| Formula | Symmetry | System | Functional | Remark | Energy of substitution [eV] |
|---|---|---|---|---|---|
| tetragonal Ta2NbSi2 | P4/mbm, No. 127 | substitutional scandium impurity at the niobium site, 1 out of 6 | SOGGA | - | -0.28 |
| rhombohedral Ca3Rh8In | R3m, No. 160 | substitutional palladium impurity at the rhodium site (site 2 of 4), 1 out of 32 | PET-OMAD-S (machine-learned potential) | - | -0.53 |
| TiMo2Si2C5 | R3m | Ta substituting for Ti, 1 in 4 | PET-MAD-S 1.6 (machine-learned potential) | - | 0.59 |
| tetragonal Ca2GeSiN4 | I-4, No. 82 | substitutional gallium impurity at the silicon site, 1 out of 4 | SOGGA | doubtful: it includes the strain energy of another functional's geometry | 3.88 |
| triclinic KGeTaS5 | P-1, No. 2 | substitutional zirconium impurity at the tantalum site, 1 out of 6 | SevenNet-0 (machine-learned potential) | - | -0.96 |
| hexagonal CsYbS2 | P63/mmc, No. 194 | substitutional chlorine impurity at the sulfur site, 1 out of 16 | r2SCAN | doubtful | -1.95 |
| trigonal Ga2AlN3 | P31m, No. 157 | substitutional indium impurity at the gallium site (site 1 of 2), 1 out of 12 | vdW-DF2 | doubtful: it includes the strain energy of another functional's geometry | 1.63 |
| rocksalt ZrC | - | substitutional silver impurity at the zirconium site, 1 out of 16 | BEEF-vdW | doubtful: it includes the strain energy of another functional's geometry | 6.94 |